With RPBE, we obtain for Ag-doped Σ9 (114)[1-10] symmetric tilt grain boundary of fcc Cu (areal solute density 1/1.08 nm⁻²) (remark: the same calculation in r2SCAN missed its lab check) a segregation energy at the most stable site, relative to a substitutional site in bulk Cu (negative = favorable segregation) of -0.41 eV.
Calculations on the reaction Si-H* + SiCl4 → Si-Cl* + SiHCl3 on H–Si(110) (every top-layer Si singly H-terminated) (A = 1.25 nm² per cell) with r2SCAN+rVV10 (remark: not checked against measurements) yield an adsorbed-product state energy with respect to the isolated reactants of -0.33 eV, a ΔE_rxn (separated reactants → separated products) of -0.05 eV and a gaseous product desorption energy of 0.28 eV.
With transition-state theory on RPBE//r2SCAN+rVV10, we obtain for the reaction O-AlMe(OiPr)* + NH3 → O-Al(NH2)(OiPr)* + CH4 (co-reactant's ligand exchange; following O-H* + AlMe2(OiPr) → O-AlMe(OiPr)* + CH4; the grafted Al is bonded to one O and one OH of the surface) on low-cristobalite SiO2(101) with 4.9 single silanol groups per square nanometre (A = 1.63 nm² per surface cell) (remark: r2SCAN+rVV10 missed its lab check on barriers) a log10 of the reaction rate per free site in s⁻¹ from the gas at 1 Torr and 100 °C of -10.5, a log10 of the reaction rate per free site in s⁻¹ from the gas at 1 Torr and 200 °C of -7.8, a log10 of the reaction rate per free site in s⁻¹ from the gas at 1 Torr and 300 °C of -5.9, a log10 of the reaction rate per free site in s⁻¹ from the gas at 1 Torr and 400 °C of -4.6, a lg(k/s⁻¹), adsorbed state → TS, at 100 °C of -8.0 and a lg(k/s⁻¹), adsorbed state → TS, at 200 °C of -3.6.
With rev-vdW-DF2//r2SCAN+rVV10, we obtain for the reaction BuNH2 → C4H10N* + H* (by N-H scission; BuNH2 = butylamine) on bare Mo(110) surface (A = 1.12 nm² per cell) (remark: r2SCAN+rVV10 missed its lab check on barriers) a transition-state energy relative to the adsorbed state of 0.79 eV and an ETS − E(separated reactants) of -0.72 eV.
Calculations on a Hf atom (bonded to 4 Cl, and to 2 O of the surface) of intact adsorbed HfCl4 on AlN(10-10) with 1 ML of OH on Al and 1 ML of H on N (1 ML = one per top-layer atom of that element) (1.08 nm⁻² coverage) with r2SCAN+rVV10 (remark: the surface is metastable, as it has a lower form) yield a smallest bond length d(Hf–Cl) of 2.35 Å, a d_max(Hf–Cl) of 2.49 Å, a r(Hf_ads–O_surf) of 2.23 Å and a height above the topmost non-hydrogen atom of the adsorbate-free surface of 1.7 Å.
Calculations on Ta(CH3)2NCl2* decomposition to Ta(CH3)2Cl2* + N* on the N termination of ε-TaN(10-11) with rev-vdW-DF2 (remark: a lower path, on which other bonds change too, may exist; the barrier may be too low, as DFT didn't follow the whole path) yield a dTS(Ta-N), breaking bond of 3.08 Å, a transition-state imaginary-mode wavenumber with immobile slab atoms, sign dropped of 96 cm⁻¹, a Bader charge on the adsorbate in the transition state (net) of -1.40 e and a ΔZPE‡ (forward) of -0.01 eV.
Calculations on an In atom (neighbours O at 2.07, 2.08, 2.11, 2.12 and 2.22 Å; nearest metal Zn at 3.12 Å; 2.6 Å from the defect) at interstitial H (charge 0; as H on metal; nearest metals In at 2.3 Å, In at 2.5 Å, In at 2.6 Å, Ga at 2.7 Å and In at 2.8 Å) in reduced-density amorphous InGaZnO4 (ρ = 4.75 g cm⁻³) with HSE06 on r2SCAN geometries (remark: a learned potential made the glass; the structure isn't a minimum in HSE06; this method's Ga and In couplings were 30 to 70% too small in two measured radicals; the isotropic part lacks core polarization; this form is never the stable one in HSE06) yield a ¹¹⁵In Fermi contact hyperfine coupling of -104 MHz, a weakest principal hyperfine coupling to the indium-115 nucleus of -101 MHz, a ¹¹⁵In HFCC (intermediate-magnitude principal component) of -103 MHz and a ¹¹⁵In HFCC (largest-magnitude principal component) of -107 MHz.
Calculations on a 3-atom Pd cluster on hydroxylated α-Al2O3(0001), with 15.3 bridging OH per nm² (lowest flat-lying form) with r2SCAN+rVV10 (remark: the flat form isn't level) yield a closest Pd···Pd contact within the cluster of 2.50 Å, a shortest interatomic distance to O in the surface of 2.12 Å, a sum of the Bader charges of the cluster atoms of -0.03 e, a sum of the Hirshfeld spin moments of the cluster atoms of 1.9 Bohr magnetons and an adhesion energy of the cluster to the support, without cluster relaxation energy (positive = attractive) of 1.78 eV.
With B3LYP-D4/C-PCM, we obtain for the first transition state in the aqueous cleavage of the Si-Si bond of Si(OH)3-SiH3 (a cluster model of silicon) by HF2⁻ (4 further explicit waters, etchant at 1 mol/L, associative path; at this point: Si-F forms) a Si–Si distance to the leaving group of 2.331 Å, a magnitude of the imaginary wavenumber of 101 cm⁻¹, a Si···F distance for the bond being formed of 2.134 Å and a bond angle between the attacking and departing groups of 79 degrees.
With a mean-field microkinetic model on r2SCAN+rVV10//rev-vdW-DF2 (worse than guessing on published processes), we obtain for thermal ALD of Ru on Ru(0001) from Ru(CH2CHCHCH2)(PhEt), then N2O (doses: 10 Pa for 2 s then 100 Pa for 10 s, with 5 s purges, PhEt: ethylbenzene) (remark: this model missed its lab check; the precursor already loosens a ligand as it lands; the model has no sink for the precursor's carbon, so any that stays limits growth; no sign that the precursor is stable) a maximum deposition temperature within the ALD window, scanned from 50 to 400 °C of 400 °C.
With r2SCAN+rVV10, we obtain for a surface O atom (bonded to H and 2 Hf; donating an H bond to S; 0.1 Å above the adsorbate-free surface's top heavy atom) beside reacted EtSH (split into C2H5S (on Hf) and H (on O)) on clean monoclinic HfO2(-111) slab (0.76 nm⁻² coverage) (remark: other products may be lower) an internuclear distance of the oxygen-hydrogen bond of 0.97 Å, a smallest bond length d(O–Hf) of 2.14 Å, a d_max(O–Hf) of 2.17 Å and a H-to-acceptor separation in the H bond donated to sulfur of 2.54 Å.
With ωB97M-V//ωB97X-D3(BJ), we obtain for the gas-phase dissociative electron attachment e⁻ + AlMe(iPr) → Al(iPr) + CH3⁻ (remark: not checked against measurements) a minimum energy thermochemically required for the reaction at 0 K of 1.75 eV.
With ωB97M-V//ωB97X-D3(BJ), we obtain for the gas-phase dissociation FeCp(SiH3)(CO)⁺ (rearranged) → FeCp(CO) + SiH3⁺ (remark: not checked against measurements; a ground state's spin is unsure) a dissociation energy D_0 of 3.16 eV.
With HSE06 on r2SCAN geometries, we obtain for a Zn atom (neighbours O at 1.93, 1.94, 2.00 and 2.05 Å; nearest metal Zn at 2.85 Å; 2.49 Å from the defect) at interstitial H (charge +1; as a hydroxyl; nearest metals Zn at 2.5 Å, Zn at 2.5 Å, Zn at 2.6 Å, Zn at 2.7 Å and Zn at 2.8 Å) in amorphous indium-zinc oxide (1:5 In:Zn) (remark: such values missed their lab check; a learned potential made the glass; includes a lasting rearrangement of the glass; the sign means little, as η is near 1) a C_Q (e²qQ/h) of ⁶⁷Zn of 14.7 MHz and a quadrupolar asymmetry parameter ηQ of 0.94.
With r2SCAN + Boltzmann transport with a constant mean free path, we obtain for 1T-hafnium ditelluride (P-3m1) (at the r2SCAN equilibrium geometry) (remark: not checked against measurements; without dispersion, so weakly bound layers or chains may lie too far apart; its Fermi surface is small, so slight doping could change this greatly; it has a gap, or nearly one, in some functional, so may be no metal; the lattice has imaginary phonons at 295 K in one or more functionals) a relative resistivity change in a transverse magnetic field (orbital effect, averaged over three axes, B times mean free path of 100 T nm) of 5.6 %, a relative resistivity change in a transverse magnetic field (orbital effect, averaged over three axes, B times mean free path of 1000 T nm) of 220 %, a longitudinal orbital MR ratio [ρ(B) − ρ(0)]/ρ(0) at Bℓ = 100 T nm, three-axis mean of 1.4 % and a longitudinal orbital MR ratio [ρ(B) − ρ(0)]/ρ(0) at Bℓ = 1000 T nm, three-axis mean of 21 %.
Calculations on rutile TiO2 with 2 Te for Ti in 8 formula units (one quasi-random cell, stress-free, space group Cm, the ideal rutile cell's axes a ≤ b) with PBEsol (remark: the same calculation in r2SCAN+rVV10 missed its lab check; the cell is polar, so this may be a frozen ferroelectric's response; undoped rutile TiO2 comes out much too soft) yield a polar soft-mode frequency ωSM along a of 45 cm⁻¹, a soft-mode wavenumber along b of 45 cm⁻¹, a soft-mode frequency along the c axis of 50 cm⁻¹, a soft-mode fraction of the ionic dielectric tensor component ε_ion,aa of 0.49, a relative contribution of the soft mode to the lattice dielectric constant along b of 0.49 and a soft-mode dielectric strength normalised to the sum over all polar phonons (E ∥ c) of 0.36.
With CCSD(T)//ωB97X-D3(BJ), we obtain for gaseous AlCl(NHtBu) (name: (tert-butylamido)chloroaluminium) (remark: not checked against measurements) a first vertical ionization energy of 7.92 eV, an ionization energy (adiabatic, cation rearranged) of 6.59 eV, a VEA of 1.26 eV, an adiabatic EA of 1.76 eV and a vertical electron detachment energy of the anion of 2.21 eV.
Calculations on Be-doped tetragonal (P42/nmc) ZrO2 with Be on 3.12% of cation sites and compensating vacancies on 1.56% of O sites (in-plane lattice fixed to the polar phase's (111) plane at 0% biaxial strain, most stable orientation of this phase, one Zr31BeO63 special quasirandom structure) with PBEsol (remark: the same calculation in r2SCAN+rVV10 missed its lab check) yield an εr^S (static, mean) of 44.6, a static ε^S33 in the film frame, fourfold axis at ~55° to the film normal of 39.3, a minimum principal static dielectric constant (clamped, constant strain) of 21.2, an intermediate principal static dielectric constant at constant strain of 48.8 and a largest principal static εr at constant strain of 63.8.
With PBEsol, we obtain for perovskite BaTiO3 with 7 Ti replaced by Zr in a supercell of 8 formula units (single-domain crystal at 0 K modeled by one zero-stress SQS, strain held fixed, space group P1, pseudocubic lattice constants a ≤ b ≤ c) (remark: the same calculation in r2SCAN+rVV10 missed its lab check; a very soft mode makes the permittivity uncertain along one axis; functionals disagree on whether it's polar; the cell is polar, so this may be a frozen ferroelectric's response) a smallest eigenvalue of the static dielectric tensor of 109, a middle eigenvalue of the static dielectric tensor of 143 and a static dielectric constant εs (largest principal component) of 191.
Calculations on the reaction Ge-H* + BCl3 → Ge-BCl2* + HCl on Ge(100)-(2×1), with one H on each dimer atom (1.28 nm² cell) with r2SCAN+rVV10 (remark: this method missed its lab check on barriers) yield a transition-state energy relative to the adsorbed state of 1.35 eV and an ETS − E(separated reactants) of 1.05 eV.
Calculations on interstitial Cl in amorphous In-Ga-Zn oxide (In:Ga:Zn = 3:1:1) (at a site where it rests at charge -1 as a chloride ion, with Cl bonded to In at 2.60 Å, In at 2.76 Å, In at 2.80 Å, In at 2.91 Å, Fermi level at the conduction band minimum, against ½Cl2) with HSE06 (remark: a learned potential made the glass; not checked against measurements; one site in one model) yield an E^f (q = -1) of -0.41 eV.
With transition-state theory on ωB97M-V//r2SCAN+rVV10, we obtain for HfCl4 adsorbed on a full inhibitor layer of dichlorodimethylsilane (bound by SiMe2Cl2 + H* → SiC2H6Cl* + HCl; 2.6 per nm²), less one molecule per cell, on amorphous Si3N4 with 4.3 NH2 and 4.3 NH per nm² (1.16 nm² cell) (remark: not checked against measurements; one patch of a glass that a learned potential made; the slab has a lower form; with estimated vibrations) an Arrhenius activation energy for molecular desorption (250 °C) of 1.85 eV, a log10 of the molecular desorption rate constant in s⁻¹ at 150 °C of -3.3, a log10 of the molecular desorption rate constant in s⁻¹ at 250 °C of 1.0 and a log10 of the molecular desorption rate constant in s⁻¹ at 350 °C of 3.8.
Calculations on LaPd2Si2 (I4/mmm) (at the r2SCAN equilibrium geometry) with LAK yield an average Fermi velocity of 6.99 ×10⁵ m/s.
With r2SCAN, we obtain for oxygen vacancy in amorphous gallium–zinc oxide (Ga:Zn atomic ratio 1:1) (mean value for oxygen sites that each bond to 3 zinc atoms) (remark: a learned potential made the glass; not checked against measurements) an energy referenced to the average over O sites, charge +2 of -0.42 eV.